Computed values

When electrons in LBO (LiB3O5) in Pna21 is calculated with r²SCAN + spin-orbit coupling, the thermopower at 600 K for a doping level of 1e+18 cm⁻³ is -677 μV/K, the thermopower at 600 K for a doping level of 1e+19 cm⁻³ is -480 μV/K, the thermopower at 600 K for a doping level of 1e+20 cm⁻³ is -296 μV/K and the thermopower at 600 K for a doping level of 1e+21 cm⁻³ is -146 μV/K.
We ran r²SCAN + spin-orbit coupling on electrons in Y3TaO7 in P-1 and found that its maximum power factor per unit relaxation time (PF/τ) at 300 K is 10 ×10¹⁰ W/(m K² s), its maximum power factor per unit relaxation time (PF/τ) at 600 K is 19 ×10¹⁰ W/(m K² s) and its maximum power factor per unit relaxation time (PF/τ) at 900 K is 24 ×10¹⁰ W/(m K² s).
When SrCaMgAs2 in No. 36 is calculated with r²SCAN+rVV10, the mean Sr on-site force constant is 63 N/m, the mean Ca on-site force constant is 84 N/m, the mean Mg on-site force constant is 94 N/m and the mean As on-site force constant is 97 N/m.
When ErCoC2 in No. 38 is calculated with DFT-r2SCAN, the root-mean-square displacement of Er along one axis at 0 K is 0.030 Å, the root-mean-square displacement of Co along one axis at 0 K is 0.037 Å and the root-mean-square displacement of C along one axis at 0 K is 0.053 Å.
We ran r²SCAN+U on GaMoO3 in C2/c and found that its O rms displacement from equilibrium along a, ⟨u_a²⟩^(1/2), at 298 K is 0.092 Å, its √⟨u_b²⟩ of O at 298 K is 0.092 Å and its u_rms of O along c at 298 K is 0.084 Å.
When BaCeN2 in No. 194 is calculated with DFT-r2SCAN, the average volume per atom is 18.4 Å³/atom.
We ran DFT-r2SCAN on Ca2BiScO6 in No. 14 (600 K) and found that its lattice thermal conductivity is 2.3 W m-1 K-1, its lattice contribution to thermal conductivity in the isotopically pure limit is 2.3 W m-1 K-1, its lattice thermal conductivity at a grain size of 100 nm is 2.0 W m-1 K-1, its lattice contribution to the thermal diffusivity is 0.76 mm²/s, its C_V is 3.04 MJ/(m³ K) and its heat-capacity-weighted anharmonic phonon linewidth as a percentage of frequency is 6.3.
When holes in CoInTeO6 in No. 149 is calculated with r²SCAN+U + spin-orbit coupling, the thermopower at 600 K for a doping level of 1e+18 cm⁻³ is 815 μV/K, the thermopower at 600 K for a doping level of 1e+19 cm⁻³ is 617 μV/K, the thermopower at 600 K for a doping level of 1e+20 cm⁻³ is 419 μV/K and the thermopower at 600 K for a doping level of 1e+21 cm⁻³ is 227 μV/K.
When Zn2InGaO5 in No. 194 (300 K) is calculated with DFT-r2SCAN, the a-axis lattice thermal conductivity of a single 100 nm grain is 14 W m-1 K-1, the grain-interior phonon thermal conductivity parallel to b at 100 nm grain size is 14 W m-1 K-1 and the lattice thermal conductivity along the c axis within a single 100 nm grain is 4.5 W m-1 K-1.
When PrCuSe2 in P21/c is calculated with DFT-r2SCAN (remark: without LO-TO splitting), the highest optical phonon frequency at Γ is 191 cm-1.
When SiSF2 in No. 52 is calculated with r²SCAN and r²SCAN+rVV10 (remark: has imaginary modes), the optical permittivity ε_opt is 2.54, the real part of the refractive index is 1.59, the birefringence is 0.168, the reflectance in the transparent region below the gap is 0.052, the electronic polarisability is 5.93 Å³ per formula unit and the highest polar longitudinal optical phonon frequency is 975 cm-1.
We ran HSE06 + spin-orbit coupling on holes in In2AlSb3 in No. 119 and found that its thermopower at 900 K for a doping level of 1e+18 cm⁻³ is 499 μV/K, its thermopower at 900 K for a doping level of 1e+19 cm⁻³ is 371 μV/K, its thermopower at 900 K for a doping level of 1e+20 cm⁻³ is 192 μV/K and its thermopower at 900 K for a doping level of 1e+21 cm⁻³ is 70 μV/K.